DFT results

DFT-HSE06 run on elemental silicon (Si), Mg_Si, charge +1, spin 3/2, about Td symmetry, nucleus: Mg with 4 Si at 2.59 to 2.62 Å, part of the defect and with the most spin (remark: the isotropic part lacks core polarization) finished: isotropic hyperfine constant a(²⁵Mg) = 5.49 MHz, b(²⁵Mg) = (A∥ − a)/2 = 0.00 MHz
LC-ωPBE-D3(BJ)/SMD//B3LYP-D4 run on Si–N bond cleavage by aqueous HF2⁻ in the silicon nitride cluster model Si(NHSiH3)2F-NHSiH3, 3 further explicit waters, etchant at 1 mol/L, associative path (remark: this method missed its lab check) finished: ΔG(separated reactants → reactant complex) at 25 °C = 26.6 kJ mol⁻¹, activation free energy from the separated reactants to the first transition state (Si–F bond formation) at 25 °C = 48.3 kJ mol⁻¹, G(first intermediate, adduct) − G(separated reactants) at 25 °C = 18.9 kJ mol⁻¹, Gibbs energy ΔG at 25 °C of transition state 2 (2 hydrogen transfers) referenced to infinitely separated reactants = 34.2 kJ mol⁻¹, relative free energy at 25 °C of the adduct formed as the second intermediate, with the sum of the isolated reactants set to zero = 4.2 kJ mol⁻¹, relative Gibbs energy of TS3 (Si-N scission, 25 °C, separated reactants = 0) = 23.3 kJ mol⁻¹
rev-vdW-DF2 run on atomic O adsorbed on bare cubic TaN(100), distorted, coverage 0.65 per nm² (remark: distant slab atoms move, so it may depend on the cell's size; the thin slab distorts; the surface is metastable, as it has a lower form; a bond of the surface opens) finished: d_min(O_ads-Ta_surf) = 1.95 Å
r2SCAN+rVV10 run on adsorbed ruthenium cluster of 4 atoms on clean α-Al2O3(0001), lowest form found, unreacted with the surface (remark: this method missed its lab check; the flat form isn't level) finished: −E_form per atom of the adsorbed cluster, relative to isolated adatoms (positive = stable) = 2.06 eV, energy cost of splitting off one atom as an isolated adatom = 3.14 eV, E/atom above the bulk metal = 2.76 eV, per-atom atomization energy of the supported cluster, to free atoms and the bare surface = 3.91 eV, energy required to break up into separate 2- and 2-atom clusters on the surface = 3.45 eV